Q: What does HSE06 give for NiAs-type RhBi (P63/mmc) (r2SCAN structure) (remark: the lattice has imaginary phonons at 295 K in one or more functionals)?
A: The average carrier speed at the Fermi level is 9.92 ×10⁵ m/s.

Task: estimate the PBEsol result for CrB-type molybdenum monoboride (r2SCAN structure, axes c < a < b).
Answer: average carrier speed at the Fermi level 6.65 ×10⁵ m/s

Task: estimate the r2SCAN + SOC result for hexagonal YRe2 (P63/mmc) (r2SCAN structure).
Answer: average carrier speed at the Fermi level 4.01 ×10⁵ m/s

Q: What does r2SCAN + SOC give for tetragonal ZrCuSiP (P4/nmm) (r2SCAN structure)?
A: The average carrier speed at the Fermi level is 6.92 ×10⁵ m/s.

Q: What does r2SCAN + SOC give for orthorhombic LaPdIn2 (Cmcm) (r2SCAN structure, axes a < c < b)?
A: The average carrier speed at the Fermi level is 3.79 ×10⁵ m/s.

Q: What does HSE06 give for hexagonal CaZnSi (P63/mmc) (r2SCAN structure) (remark: its Fermi surface is small, so slight doping could change this greatly)?
A: The average carrier speed at the Fermi level is 4.13 ×10⁵ m/s.

Q: What does r2SCAN + SOC give for tetragonal Y5Ni2Bi (I4/mcm) (r2SCAN structure)?
A: The average carrier speed at the Fermi level is 2.13 ×10⁵ m/s.

Task: estimate the HSE06 result for hexagonal LaIr3Ge2 (P6/mmm) (r2SCAN structure).
Answer: average carrier speed at the Fermi level 10.2 ×10⁵ m/s